Q: What does LDA give for a (110)-stacked superlattice of MgO and CaO, both in the sodium chloride structure (3 and 1 cation planes in turn, stress-free, space group Pmmm, pseudocubic axes a ≤ b, single domain at 0 K and fixed strain) (remark: not checked against measurements; r2SCAN+rVV10 misses the rise in permittivity seen in real (Be,Mg)O films)?
A: The mean static permittivity is 15.0, the static permittivity normal to the layers is 12.4, the static permittivity along a is 14.0, the static permittivity along b is 14.0 and the static permittivity along c is 17.1.

Q: What does r2SCAN give for neodymium-doped ZrO$_{2}$ in the polar Pca2_1 phase, Nd on 6.25% of cation sites with compensating V_O on 1.56% of O sites (unstressed, disorder represented by a single Zr$_{30}$Nd$_{2}$O$_{63}$ quasirandom cell)?
A: The mean static permittivity (at fixed strain) is 26.7, the static permittivity along the long axis a (at fixed strain) is 22.3, the static permittivity along b (at fixed strain) is 28.1 and the static permittivity along the polar axis c (at fixed strain) is 29.7.